Computed values

According to DFT-r2SCAN, LiAlS2O8 (C2/m, no. 12) has an average Li Bader charge of 0.93 e, an average Al Bader charge of 2.63 e, an average S Bader charge of 4.14 e and an average O Bader charge of -1.48 e.

According to DFT-r2SCAN, Ta2SiH (I4/mcm, no. 140) has an average Ta Bader charge of 0.97 e, an average Si Bader charge of -1.29 e and an average H Bader charge of -0.66 e.

According to r2SCAN+rVV10, BiY4Te3 (Cmmm, no. 65) has an average Y Bader charge of 1.65 e, an average Bi Bader charge of -1.80 e and an average Te Bader charge of -1.60 e.

At the r2SCAN+rVV10 level, NbCuCs2S4 (Fddd, no. 70) shows an average Cs Bader charge of 0.83 e, an average Cu Bader charge of 0.48 e, an average Nb Bader charge of 1.85 e and an average S Bader charge of -0.99 e.